Within PBEsol, TaW3Mo3Al (R3, No. 146) (at the lattice parameters of TaNb3Mo3Al) is found to have a density of states within about 0.2 eV of the Fermi level of 0.805 states/eV per atom.